Simulation summary

transition-state theory on optB88-vdW//r2SCAN+rVV10 run on bare tungsten(110), reaction W-[C4H11Si]* + HfCl4 → W-HfCl3* + [C4H11Si]Cl at a full inhibitor layer of butylsilane (bound by SiH3(nBu) → SiC4H11* + ½ H2; 4.7 per nm²), A = 1.48 nm², P = 10 Pa (remark: not checked against measurements; from a constrained structure, not a true saddle; the final products' energy is unknown; with estimated vibrations) finished: log10 of the net rate per site in s⁻¹ at 150 °C, ignoring competing reactions = -32.5, log10 of the net rate per site in s⁻¹ at 250 °C, ignoring competing reactions = -26.6, log10 of the net rate per site in s⁻¹ at 350 °C, ignoring competing reactions = -22.5
transition-state theory on r2SCAN+rVV10 run on bare platinum(111), reaction Hf(NMe2)4 → Hf(NMe2)3* + NMe2* (Hf(NMe2)4 = tetrakis(dimethylamido)hafnium) at a full inhibitor layer of acetic acid (bound by AcOH → C2H3O2* + ½ H2; 7.2 per nm²), A = 1.67 nm², P = 10 Pa (remark: not checked against measurements; a surface atom is drawn up, over an unknown barrier; from a constrained structure, not a true saddle; the final products' energy is unknown; the inhibitors move aside, over an unknown barrier; with estimated vibrations) finished: log10 of the net rate per site in s⁻¹ at 150 °C, ignoring competing reactions = -33.0, log10 of the net rate per site in s⁻¹ at 250 °C, ignoring competing reactions = -28.1, log10 of the net rate per site in s⁻¹ at 350 °C, ignoring competing reactions = -24.8
transition-state theory on optB88-vdW//r2SCAN+rVV10 run on bare TiN(100) slab, reaction [C7H5O2]* + Ru(tmm)(CO)3 → [C7H5O2]Ru(tmm)(CO)2* + CO (Ru(tmm)(CO)3 = tricarbonyl(trimethylenemethane)ruthenium) at a full inhibitor layer of benzoic acid (bound by PhCOOH → C7H5O2* + ½ H2; 5.6 per nm²), A = 1.78 nm², P = 10 Pa (remark: not checked against measurements; a structure isn't fully relaxed; from a constrained structure, not a true saddle; its electronic state is in doubt; other bonds change too; the final products' energy is unknown; with estimated vibrations) finished: log10 of the net rate per site in s⁻¹ at 150 °C, ignoring competing reactions = -187.4, log10 of the net rate per site in s⁻¹ at 250 °C, ignoring competing reactions = -152.1, log10 of the net rate per site in s⁻¹ at 350 °C, ignoring competing reactions = -128.0
transition-state theory on optB88-vdW//r2SCAN+rVV10 run on bare ruthenium(0001), reaction Ru(EtCp)2 → C14H17Ru* + H* (by C-H scission; Ru(EtCp)2 = bis(ethylcyclopentadienyl)ruthenium) at a full inhibitor layer of pinacolborane (bound by HBpin → BC6H12O2* + ½ H2; 2.5 per nm²), less one molecule per cell,, A = 1.57 nm², P = 10 Pa (remark: not checked against measurements; a spectator ligand has slipped on or left its metal; an unconfirmed saddle; assumes that the H is carried off; with estimated vibrations) finished: log10 of the net rate per site in s⁻¹ at 150 °C, ignoring competing reactions = 4.1, log10 of the net rate per site in s⁻¹ at 250 °C, ignoring competing reactions = 3.5, log10 of the net rate per site in s⁻¹ at 350 °C, ignoring competing reactions = 2.8
transition-state theory on rev-vdW-DF2//r2SCAN+rVV10 run on amorphous MoO3 surface bearing 4.1 OH groups per square nanometer, a model of the native oxide on Mo metal, reaction [C2H3O2]* + Ru(tmm)(CO)3 → [C2H3O2]Ru(tmm)(CO)2* + CO (Ru(tmm)(CO)3 = tricarbonyl(trimethylenemethane)ruthenium) at a full inhibitor layer of acetic acid (bound by AcOH + OH* → C2H3O2* + H2O; 4.1 per nm²), A = 1.46 nm², P = 10 Pa (remark: not checked against measurements; a structure isn't fully relaxed; from a constrained structure, not a true saddle; one patch of a glass that a learned potential made; the reference layer relaxed to a lower form; with estimated vibrations) finished: log10 of the net rate per site in s⁻¹ at 150 °C, ignoring competing reactions = -16.6, log10 of the net rate per site in s⁻¹ at 250 °C, ignoring competing reactions = -13.4, log10 of the net rate per site in s⁻¹ at 350 °C, ignoring competing reactions = -11.1
transition-state theory on rev-vdW-DF2//r2SCAN+rVV10 run on bare Cu(111), reaction Ir(MeCp)(chd) → Ir(chd)* + MeCp* (Ir(MeCp)(chd) = (1,3-cyclohexadiene)(methylcyclopentadienyl)iridium) at a full inhibitor layer of aniline (bound by aniline → C6H6N* + ½ H2; 5.4 per nm²), 1.48 nm² cell, gas at 10 Pa (remark: not checked against measurements; a surface atom is drawn up, over an unknown barrier; from a constrained structure, not a true saddle; the final products' energy is unknown; with estimated vibrations) finished: log10 of the net rate per site in s⁻¹ at 150 °C, ignoring competing reactions = -37.6, log10 of the net rate per site in s⁻¹ at 250 °C, ignoring competing reactions = -30.5, log10 of the net rate per site in s⁻¹ at 350 °C, ignoring competing reactions = -25.7
transition-state theory on optB88-vdW//r2SCAN+rVV10 run on disordered RuO2 layer on Ru(0001), with 3.8 OH per nm² (a model of ruthenium's native oxide), reaction [C5H7O2]* + Ru(tmm)(CO)3 → [C5H7O2]Ru(tmm)(CO)2* + CO (Ru(tmm)(CO)3 = tricarbonyl(trimethylenemethane)ruthenium) at a full inhibitor layer of acetylacetone (enol) (bound by Hacac + OH* → C5H7O2* + H2O; 2.5 per nm²), less one molecule per cell,, 1.57 nm² cell, gas at 10 Pa (remark: not checked against measurements; a structure isn't fully relaxed; an upper limit; from a constrained structure, not a true saddle; its electronic state is in doubt; one patch of a glass that a learned potential made; the final products' energy is unknown; the true top may be higher; with estimated vibrations) finished: log10 of the net rate per site in s⁻¹ at 150 °C, ignoring competing reactions = -20.8, log10 of the net rate per site in s⁻¹ at 250 °C, ignoring competing reactions = -17.1, log10 of the net rate per site in s⁻¹ at 350 °C, ignoring competing reactions = -14.5
transition-state theory on r2SCAN+rVV10 run on aminated (001) facet of monoclinic HfO2 with bridge sites occupied by NH2 at 3.8 groups/nm² and OH at 3.8 groups/nm², reaction O-H* + HfCl4 → O-HfCl3* + HCl at a full inhibitor layer of butanethiol (bound by BuSH + NH2* → C4H9S* + NH3; 3.8 per nm²), A = 1.06 nm², P = 10 Pa (remark: not checked against measurements; from a constrained structure, not a true saddle; other bonds change too; the slab has a lower form; the top is only an upper limit; the top may be a constrained point on the way into the layer; with estimated vibrations) finished: log10 of the net rate per site in s⁻¹ at 150 °C, ignoring competing reactions = -3.9, log10 of the net rate per site in s⁻¹ at 250 °C, ignoring competing reactions = -3.3, log10 of the net rate per site in s⁻¹ at 350 °C, ignoring competing reactions = -2.9
transition-state theory on rev-vdW-DF2//r2SCAN+rVV10 run on amorphous SiO2 surface with an OH density of 4.1 nm⁻², reaction O-H* + RuCpEt(CO)2 → O-RuEt(CO)2* + CpH (RuCpEt(CO)2 = dicarbonyl(cyclopentadienyl)(ethyl)ruthenium) at a full inhibitor layer of acetic acid (bound by AcOH + OH* → C2H3O2* + H2O; 3.4 per nm²), A = 1.45 nm², P = 10 Pa (remark: not checked against measurements; one patch of a glass that a learned potential made; the slab has a lower form; with estimated vibrations) finished: log10 of the net rate per site in s⁻¹ at 150 °C, ignoring competing reactions = -23.6, log10 of the net rate per site in s⁻¹ at 250 °C, ignoring competing reactions = -19.5, log10 of the net rate per site in s⁻¹ at 350 °C, ignoring competing reactions = -16.7
transition-state theory on rev-vdW-DF2//r2SCAN+rVV10 run on H-passivated Si(100)-2×1 with each dimer atom bonded to one H, reaction SnCl4 → SnCl3* + Cl*, A = 1.18 nm², P = 10 Pa (remark: this method missed its lab check on sticking probabilities; an approximate top, which may be no true saddle; the product can fall back, so it assumes a further step that takes 1 s; with estimated vibrations) finished: log10 of the net rate per site in s⁻¹ at 150 °C, ignoring competing reactions = -9.2, log10 of the net rate per site in s⁻¹ at 250 °C, ignoring competing reactions = -7.3, log10 of the net rate per site in s⁻¹ at 350 °C, ignoring competing reactions = -6.3, log10 of the net rate per site in s⁻¹ at 450 °C, ignoring competing reactions = -6.9
transition-state theory on optB88-vdW//r2SCAN+rVV10 run on bare CoSi2(111), ending in a Si-Co-Si trilayer, reaction [C6H5N]H* + Hf(NMe2)4 → [C6H5N]Hf(NMe2)3* + HNMe2 (Hf(NMe2)4 = tetrakis(dimethylamido)hafnium) at a full inhibitor layer of aniline (bound by aniline → C6H6N* + H*; 3.6 per nm²), 1.10 nm² cell, gas at 10 Pa (remark: not checked against measurements; from a constrained structure, not a true saddle; the final products' energy is unknown; with estimated vibrations) finished: log10 of the net rate per site in s⁻¹ at 150 °C, ignoring competing reactions = -65.9, log10 of the net rate per site in s⁻¹ at 250 °C, ignoring competing reactions = -54.8, log10 of the net rate per site in s⁻¹ at 350 °C, ignoring competing reactions = -47.3
transition-state theory on HSE06-D3(BJ)//r2SCAN+rVV10 run on amorphous Al2O3 surface with an OH density of 7.2 nm⁻², reaction O-H* + MoO2Cl2 → O-MoO2Cl* + HCl at a full inhibitor layer of (dimethylamino)dimethyl(octyl)silane (bound by SiMe2(nOct)(NMe2) + H* → SiC10H23* + C2H7N; 2.7 per nm²), A = 1.11 nm², P = 10 Pa (remark: not checked against measurements; an unconfirmed saddle; one patch of a glass that a learned potential made; the slab has a lower form; with estimated vibrations) finished: log10 of the net rate per site in s⁻¹ at 250 °C, ignoring competing reactions = -7.5, log10 of the net rate per site in s⁻¹ at 400 °C, ignoring competing reactions = -6.3, log10 of the net rate per site in s⁻¹ at 550 °C, ignoring competing reactions = -5.4
transition-state theory on rev-vdW-DF2//r2SCAN+rVV10 run on bare TiC(100), reaction Ru(tmm)(CO)3 → C7H5O3Ru* + H* (by C-H scission; Ru(tmm)(CO)3 = tricarbonyl(trimethylenemethane)ruthenium), 1.21 nm² cell, gas at 10 Pa (remark: this method missed its lab check on sticking probabilities; a lower, reacted state exists; the product can fall back, so it assumes a further step that takes 1 s; with estimated vibrations) finished: log10 of the net rate per site in s⁻¹ at 150 °C, ignoring competing reactions = -16.6, log10 of the net rate per site in s⁻¹ at 250 °C, ignoring competing reactions = -16.2, log10 of the net rate per site in s⁻¹ at 350 °C, ignoring competing reactions = -16.3, log10 of the net rate per site in s⁻¹ at 450 °C, ignoring competing reactions = -16.4
transition-state theory on r2SCAN+rVV10 run on native cobalt oxide, modelled as wurtzite CoO(0001) with 5.7 bridging OH/nm², reaction Ru(PhEt)(Et-chd) → C16H21Ru* + H* (by C-H scission, and then H2O leaves to the gas, taking the surface's OH with it; Ru(PhEt)(Et-chd) = (1-ethyl-1,4-cyclohexadiene)(ethylbenzene)ruthenium), A = 1.40 nm², P = 10 Pa (remark: this method missed its lab check on sticking probabilities; a lower path may exist; an upper limit; crowded by its periodic images; with estimated vibrations) finished: log10 of the net rate per site in s⁻¹ at 150 °C, ignoring competing reactions = -7.3, log10 of the net rate per site in s⁻¹ at 250 °C, ignoring competing reactions = -5.6, log10 of the net rate per site in s⁻¹ at 350 °C, ignoring competing reactions = -4.4, log10 of the net rate per site in s⁻¹ at 450 °C, ignoring competing reactions = -3.6
transition-state theory on rev-vdW-DF2//r2SCAN+rVV10 run on Si0.5Ge0.5(100) with Si-OH and Ge-H on every dimer, zigzagging between the two sides of the row, reaction O-H* + MoF6 → O-MoF5* + HF, A = 1.22 nm², P = 10 Pa (remark: this method missed its lab check on sticking probabilities; an electron probably moves on adsorption; one random arrangement of the alloy) finished: log10 of the net rate per site in s⁻¹ at 150 °C, ignoring competing reactions = 3.2, log10 of the net rate per site in s⁻¹ at 250 °C, ignoring competing reactions = 2.5, log10 of the net rate per site in s⁻¹ at 350 °C, ignoring competing reactions = 2.0, log10 of the net rate per site in s⁻¹ at 450 °C, ignoring competing reactions = 1.7
transition-state theory on optB88-vdW//r2SCAN+rVV10 run on bare molybdenum(110), reaction MoF6 → MoF4* + F* + F* at a full inhibitor layer of aniline (bound by aniline → C6H6N* + ½ H2; 2.6 per nm²), A = 1.54 nm², P = 10 Pa (remark: not checked against measurements; each molecule is taken to wait as the bound ion; the adsorbed precursor is ionized, so this holds only at about one per cell; the inhibitors move aside, over an unknown barrier; the product can fall back, so it assumes a further step that takes 1 s; with estimated vibrations) finished: log10 of the net rate per site in s⁻¹ at 250 °C, ignoring competing reactions = 2.6, log10 of the net rate per site in s⁻¹ at 400 °C, ignoring competing reactions = 2.1, log10 of the net rate per site in s⁻¹ at 550 °C, ignoring competing reactions = 1.2
transition-state theory on HSE06-D3(BJ)//r2SCAN+rVV10 run on hydroxylated m-ZrO2(-111) slab carrying 4.5 bridging OH per nm², reaction MoCl5 → MoCl4* + Cl* at a full inhibitor layer of trimethoxy(propyl)silane (bound by Si(nPr)(OMe)3 + H* → SiC5H13O2* + CH4O; 2.3 per nm²), less one molecule per cell,, A = 1.33 nm², P = 10 Pa (remark: not checked against measurements; from a constrained structure, not a true saddle; in the adsorbed product the ligand only bridges to the surface; no saddle was found; other bonds change too; with estimated vibrations) finished: log10 of the net rate per site in s⁻¹ at 250 °C, ignoring competing reactions = 4.1, log10 of the net rate per site in s⁻¹ at 400 °C, ignoring competing reactions = 4.1, log10 of the net rate per site in s⁻¹ at 550 °C, ignoring competing reactions = 4.0
transition-state theory on r2SCAN+rVV10 run on amorphous Si3N4 with 4.3 NH2 and 4.3 NH per nm², reaction [C7H5O2]* + MoO2Cl2 → Cl* + [C7H5O2]MoO2Cl at a full inhibitor layer of benzoic acid (bound by PhCOOH + NH2* → C7H5O2* + NH3; 4.3 per nm²), less one molecule per cell,, 1.16 nm² cell, gas at 10 Pa (remark: not checked against measurements; an unconfirmed saddle; its edge-sharing tetrahedra may be unusually reactive; one patch of a glass that a learned potential made; the slab has a lower form; with estimated vibrations) finished: log10 of the net rate per site in s⁻¹ at 250 °C, ignoring competing reactions = -13.7, log10 of the net rate per site in s⁻¹ at 400 °C, ignoring competing reactions = -10.8, log10 of the net rate per site in s⁻¹ at 550 °C, ignoring competing reactions = -8.9